Simulation summary

At the r2SCAN level, tetragonal P42/nmc HfO2 with Si substituting 6.25% of the cations (polar-phase (001) in-plane lattice, ε∥ = +2%, this phase in its lowest-energy epitaxial orientation, single quasirandom Hf30Si2O64 supercell) (remark: not checked against measurements; the tetragonal cell is distorted, and is tetragonal only on average) shows a smallest of the three pseudocubic lattice parameters of 5.019 Å, a middle pseudocubic lattice parameter of 5.097 Å and a longest edge of the pseudocubic cell of 5.404 Å.

According to rev-vdW-DF2, Ti(NH3)I2 adsorbed on the N/Ti-terminated TiN(100) surface (remark: this method missed its lab check) has an E_form using solid Ti and HI, NH3 and H2 gases as references of -4.58 eV.

According to r2SCAN, ZnO [P63mc] (wurtzite structure, in shear on (11-22) along [-1-123], other stresses relaxed) (remark: on a k-mesh that may miss the band edges) has a calculated bandgap under a shear strain of 0% of 1.23 eV, a calculated bandgap under a shear strain of 1.4% of 1.21 eV, a calculated bandgap under a shear strain of 3.5% of 1.18 eV, a calculated bandgap under a shear strain of 7% of 1.13 eV, a calculated bandgap under a shear strain of 10.5% of 1.09 eV and a calculated bandgap under a shear strain of 14% of 1.06 eV.

At the r2SCAN level, LiTaO3 [R3c] (LiNbO3 structure, under uniaxial tensile stress along [2-1-10]) shows an E (small strain) of 216 GPa.

At the r2SCAN level, a vacancy of W next to interstitial H in 2H-WSe2 [P63/mmc] (2H polytype, at the measured lattice, charge -1, C2v symmetry, local vibrational mode: the 2nd highest of 3) (remark: the ground state's spin is unsure; may depend on the cell's size and k-points) shows an ω_harm of 1256 cm⁻¹ and a harmonic frequency with the defect's H replaced by D of 891 cm⁻¹.

At the RPBE on rescaled r²SCAN geometries level, a suspended (10-10)-oriented film, 1.19 nm in thickness, of Os [P63/mmc] (slab of 10 atomic layers cleaved to leave Os 0.79 Å above the underlying plane on each face) (remark: this method missed its lab check on elements' work functions) shows a workfunction ϕ of 4.93 eV.

According to r²SCAN-D4/SMD//B3LYP-D4, the aqueous cleavage of the B-N bond of B(OH)2-NHBH2 (a cluster model of boron nitride) by acid hydrolysis with H3O⁺ (explicit solvation by 3 further H2O, 1 mol dm⁻³ etchant, by an associative mechanism) (remark: this method missed its lab check; probably too high, as the hydronium must stay beside the bond) has a free energy of activation ΔG_act (25 °C, max. rise from reactants or any prior minimum) of 94.5 kJ/mol and a base-10 logarithm of the per-bond Eyring rate in s⁻¹ at 25 °C and an etchant concentration of 1 mol L⁻¹ of -3.8.

According to HSE06 on r²SCAN geometries, a Ga atom (bonded to 4 O; 3.58 Å from the defect) at an O vacancy holding one H (charge +1; as H on metal; the missing O was bonded to 3 In and 1 Ga; nearest metals In at 2.2 Å, Ga at 2.3 Å, In at 2.3 Å, In at 2.7 Å and Ga at 3.6 Å) in non-crystalline InGaZnO4 (remark: such values missed their lab check; a learned potential made the glass) has a ⁷¹Ga quadrupolar coupling constant C_Q of -13.0 MHz.